r2SCAN gives Cu2SiSe4 (I-42m) (+2.4% biaxial strain in the (110) plane, other dimensions held) a mean nearest-neighbour (NN) spacing of 2.327 Å, a shortest Si nearest-neighbour distance of 2.298 Å and a longest Si bond length in the first coordination shell of 2.305 Å.
PBEsol gives orthorhombic LiGa₃ (Cmmm) (with the lattice vectors of ZnGa₃) a mean nearest-neighbour (NN) spacing of 2.816 Å and a mean Li-site bond distance (CN = 12) of 2.880 Å.